Task: estimate the evGW0@r2SCAN result for neutral interstitial Se in HgZn₅SeTe₅ (Cm) (36 atoms/cell).
Answer: theoretical widest gap in the density of states around EF 1.909 eV and theoretical E_LUMO − E_HOMO 1.909 eV

Q: What does LDA give for a substitutional Cl impurity at the S site (site 2 of 3) in TaSnS₃Se (P3m1) (1/12 substitution)?
A: The density of states within about 0.4 eV of the Fermi energy is 0.421 states/eV per atom.

Task: estimate the rMS-RPBEl result for Sr₅SSe₄ (100) (I4/mmm) (8.7-Å-thick slab).
Answer: valence band maximum below the vacuum level 4.0 eV

Task: estimate the r2SCAN result for the (110) surface of ScHfZn2 (P4/mmm) (9.2 Å film).
Answer: average nearest-neighbor distance ⟨dNN⟩ 2.798 angstrom, extent of the slab's atomic coordinates along the surface normal 7.361 angstrom and minimum nearest-neighbour distance 2.757 angstrom